First-principles data

crystal & space group & case & functional & work function φ [eV] & measured \\
\hline
Ce-Pt-Au compound CePt2Au3 & Imm2, no. 44 & (0 1 0) facet & DFT (r2SCAN) & 4.41 & - \\
zirconium germanide (Zr5Ge3) & P6_3/mcm, no. 193 & (0001) facet & DFT (r2SCAN) & 3.26 & - \\
K & Im-3m & (321) surface & DFT (r2SCAN) & 2.26 & K (Im-3m): work function = 2.26 eV \\
zirconium titanium antimonide (ZrTiSb) & I4/mmm, no. 139 & (1 1 2) facet & DFT (r2SCAN) & 3.95 & - \\
Nb-Pt-Al compound Nb2PtAl3 & P6_3/mmc, no. 194 & (21-30) facet & DFT (r2SCAN) & 4.11 & - \\
scandium silicide (ScSi3) & Cmcm, no. 63 & (1 3 0) facet & DFT (r2SCAN) & 4.39 & - \\
La-Pd-Al compound LaPd2Al2 & P4/nmm, no. 129 & (1 0 0) facet & r2SCAN+rVV10 & 3.96 & - \\
V-Zn-Al compound VZn2Al & P4/mmm, no. 123 & (1 1 1) facet & DFT (r2SCAN) & 4.59 & - \\
ThWSi2 & Pnma & (110) surface & r2SCAN+rVV10 & 3.79 & - \\
titanium cobalt germanide (TiCo4Ge3) & P4/mmm, no. 123 & (1 1 2) facet & DFT (r2SCAN) & 4.59 & - \\
hafnium niobium carbide (HfNb5C6) & C2/m, no. 12 & (1 0 -1) facet & DFT (r2SCAN) & 3.52 & - \\
Ti-Ni-Be compound Ti2Ni3Be & P6_3/mmc, no. 194 & (10-10) facet & DFT (r2SCAN) & 4.13 & - \\
B2 IrSc(1 1 0) slab & - & - & r2SCAN+rVV10 & 4.27 & - \\
Chevrel-phase Mo3S4(11-20) slab & - & - & DFT (r2SCAN) & 5.48 & - \\
strontium rhodium germanide (SrRh3Ge2) & P6/mmm, no. 191 & (30-31) facet & r2SCAN+rVV10 & 3.96 & - \\
scandium zirconium antimonide (ScZr2Sb) & P4_2/mmc, no. 131 & (1 1 1) facet & DFT (r2SCAN) & 3.37 & - \\
PrBeN & Cmcm & (111) surface & DFT (r2SCAN) & 2.59 & - \\
Ba-Zn-Ga compound Ba2ZnGa & P2_1/m, no. 11 & (1 0 -3) facet & DFT (r2SCAN) & 2.78 & - \\
palladium boride (Pd13B2) & P-1, no. 2 & (1 0 0) facet & DFT (r2SCAN) & 4.81 & - \\
La5SnSe4 & I4/m & (310) surface & r2SCAN+rVV10 & 2.71 & - \\
palladium tin arsenide (Pd8Sn2As) & P4/mmm, no. 123 & (1 1 2) facet & DFT-LDA & 5.05 & - \\
L10 RhTi(1 1 2) slab & - & - & DFT (r2SCAN) & 3.66 & - \\
V-Mn-Ga compound V6MnGa & Pm-3, no. 200 & (2 1 1) facet & DFT (r2SCAN) & 4.14 & - \\
lanthanum iron silicide (LaFe2Si2) & I4/mmm, no. 139 & (1 0 5) facet & DFT (r2SCAN) & 3.30 & - \\
ZrTi2O & Cmmm & (001) surface & r2SCAN+rVV10 & 3.78 & - \\
Sc-Rh-Al compound ScRhAl5 & P4/mmm, no. 123 & (1 0 2) facet & DFT (r2SCAN) & 4.30 & - \\
uranium vanadium oxide (UV2O6) & P-31m, no. 162 & (10-11) facet & DFT (r2SCAN) & 4.41 & - \\
Hg2In2S & R-3m & (12-35) surface & r2SCAN+rVV10 & 4.00 & - \\
NaTl & Fd-3m & (100) surface & DFT (r2SCAN) & 3.01 & - \\
La-Ru-Sn compound LaRuSn2 & Cmcm, no. 63 & (1 7 0) facet & DFT (r2SCAN) & 3.38 & - \\
Zr5Ge3B(0001) slab & P6_3/mcm, no. 193 & - & DFT (r2SCAN) & 3.24 & - \\
Sc5Ge3N(0001) slab & P6_3/mcm, no. 193 & - & DFT (r2SCAN) & 2.98 & - \\